Simulation summary

(111) face of bare copper, ordered monolayer of the thiol C7H8S (R-SH → RS* + ½ H2, R = benzyl), 5.21 molecules per square nanometre, with 2 in the computational cell by BEEF-vdW on rev-vdW-DF2 geometries (remark: not checked against measurements; without the metal adatoms that real thiolates bind) → SAM formation energy per molecule vs the unfunctionalized surface and gas-phase precursor (negative if exothermic) -0.63 eV